Calculated properties

substitutional Te on the As site at the Al₀.₂₅Ga₀.₇₅As/GaAs(001) interface (sheet concentration of 0.78×10¹⁴ atoms/cm²) was studied in DFT (r2SCAN), where its segregation energy (from the interior of GaAs) equals 0.01 eV and its segregation energy (from the interior of Al0.25Ga0.75As) equals -0.03 eV.